DFT results

* ErTi3N4 in P6_3/mmc: MACE-MPA-0 (machine-learned potential) bulk modulus 236 GPa
* Ag6SbPSe6 in R3: DFT-r2SCAN volume 24.4 Å³ per atom
* CeRu2Sb2 in I4/mmm: DFT-HSE06 density of states within about 0.2 eV of the Fermi level 0.326 states/eV per atom, spin polarisation near the Fermi level -0.67 %, largest spin moment on one atom 0.975 μB
* Cd5Mg3S7Te in Cm: DFT-HSE06 volume 25.5 Å³ per atom
* CsCl3 in R-3m: TASK calculated band gap 3.34 eV
* Ta2V2CrRh in Cm: DFT-r2SCAN density of states within about 0.4 eV of the Fermi level 0.688 states/eV per atom, energy relative to the Amm2 order 13.98 meV/atom
* Zn4N in Pm-3m: vdW-DF-cx bulk modulus 107 GPa
* SrMnAlIn2 in P4/mmm: PET-OMat-S (machine-learned potential) (remark: not the ground state) elastic constant C44 14.43 GPa, Poisson's ratio (Hill average) 0.271, longitudinal speed of sound in a polycrystal 4.097 km/s, transverse speed of sound in a polycrystal 2.296 km/s, elastic Debye temperature 262.7 K
* Zr6Ge2N in P-31m, -1% biaxial strain in the (11-20) plane: DFT-r2SCAN strain normal to the (11-20) plane 1.238 %
* nickeline (nickel arsenide) in P6_3/mmc, under biaxial strain of +3% in the (10-10) plane, other dimensions fixed: PET-OMat-S (machine-learned potential) energy relative to the unstrained cell 20.61 meV/atom, mean in-plane stress, positive in tension 7.174 GPa
* Zr2W3TiC6 in P4mm, (100) biaxial strain, ε = +1%: DFT-r2SCAN density of states within about 0.4 eV of the Fermi level 0.362 states/eV per atom, energy relative to the unstrained cell 3.544 meV/atom, mean in-plane stress, positive in tension 5.466 GPa
* Fe3Pd2Ni in Imma, (001) biaxial strain, ε = +1.6%: DFT-r2SCAN net magnetic moment 1.75 μB per atom
* ordered Ta0.5Nb0.5B2 in Cmmm: DFT (LDA) density of states within about 0.4 eV of the Fermi level 0.319 states/eV per atom
* AgMn2SbTe4 in I-42m: DFT-r2SCAN (remark: not the ground state) hole mass (harmonic mean over directions) 0.793 m_e, elastic constant C11 46.71 GPa, elastic constant C12 34.74 GPa, elastic constant C13 34.84 GPa, elastic constant C33 45.53 GPa, elastic constant C44 -6.79 GPa
* Cd3N2 (cadmium nitride) in R-3c: vdW-DF-cx formation energy 0.27 eV per atom [experimental value: Cd3N2 (Ia-3): formation enthalpy = 39.8 kcal/mol, or 0.345 eV/atom (298 K)]
* Li2TlGaSe4 in I-42m, shear strain of +4.5% between the [001] and [110] directions: DFT-HSE06 mean distance to the nearest neighbour 2.471 Å, shortest distance from Ga to its first shell of neighbours 2.411 Å, longest distance from Ga to its first shell of neighbours 2.429 Å
* LiMgLa2Co2Si4 in C222: DFT-HSE06 largest spin moment on one atom 1.863 μB
* ordered Ti2Sn0.5Si0.5C in P-6m2, [11-20] axis strained uniaxially by -0.5%: r²SCAN+D3(BJ)-ATM volume 13.7 Å³ per atom
* DyRu2Pb2 in I4/mmm: DFT-PBEsol volume 22.5 Å³ per atom
* Pd3CoPtNi5 in Pm: DFT-PBEsol volume 12.2 Å³ per atom
* MoTi2SnS8 in P3m1: rVV10 bulk modulus 42 GPa
* NbSi5CGe5 in P3m1: PET-OMat-S (machine-learned potential) volume 20.1 Å³ per atom
* Cs2RhBr5 in P4/mmm: SevenNet-0 (machine-learned potential) volume 39.7 Å³ per atom
* Na2PuCl6 in C2/m: PET-OMat-S (machine-learned potential) formation energy -1.97 eV per atom